Calculated properties

schafarzikite-type NiSb₂O₄ (species: O2) was studied in r2SCAN+U, where its energy given off on taking up O2 equals 4.43 eV per molecule and its mass that the first step takes up as O2 equals 8.7 %.